Computed values

atomic carbon occupying a subsurface interstice of cobalt/silicon-terminated CoSi(100), 1.3 C/nm², most stable site at a depth of 2.15–4.3 Å; r2SCAN+rVV10 on rescaled rev-vdW-DF2 geometries (remark: the same calculation in rev-vdW-DF2 missed its lab check on pure metals; the slab may have a lower magnetic state); energy relative to the C adatom 2.33 eV